* Ni4Pd4Rh, (100) film, approximately 8 Å thick, indexed in the ordered unit cell, with Co on the outermost Ni sites: HSE06 work function φ 4.50 eV
* Mg2PdSn2 in I41/amd, (001) surface plane, 4.9 Å thick film: r²SCAN+D3(BJ)-ATM (remark: doubtful) work function φ 3.96 eV